Calculated properties

Compound  Symmetry  Method  C_abs/V of a small sphere in water (400–700 nm) [μm²/μm³]  C_abs/V of a small sphere in water (700–1350 nm) [μm²/μm³]
PtPd2Ba4  I-42d, tetragonal  DFT-r2SCAN  18  8.3
Ga5CoEr  P4/mmm, tetragonal  DFT-r2SCAN  9.2  5.2
Y3Cu4Si4  Immm  DFT-r2SCAN  19  7.2
Ga5CuSc3  P-62m, hexagonal  DFT-r2SCAN  12  4.3
Tl4TeSe4  C2/m  r2SCAN+rVV10  8.8  1.3
Ir2PtGe4  C2/m  DFT-r2SCAN  11  5.1
ZnRu5Y6  Immm, orthorhombic  DFT-r2SCAN  20  5.6
Ti4AlAsN2  P-6m2  DFT-r2SCAN  14  5.1